compound	space group	functional	result
La<sub>2</sub>N<sub>4</sub>Sr<sub>3</sub>	C2/m, monoclinic	r²SCAN	dip position in the reflection spectrum 740 nm; minimum reflectance of the dip 23 %
HgVTeO6	C2/c	r²SCAN	effective mass of electrons 3.10 m0
Ca<sub>4</sub>CeN<sub>4</sub>	C2/m, monoclinic	r2SCAN with spin–orbit coupling	VB spin splitting 0.00 meV; valence-band spin-splitting coefficient α 0.00 eV Å; spin splitting of the conduction band 0.00 meV; conduction-band spin-splitting coefficient α 0.00 eV Å
Ni<sub>3</sub>Rh<sub>3</sub>Zr<sub>2</sub>	Pmmm, orthorhombic	r²SCAN	μ_Zr -0.09 μB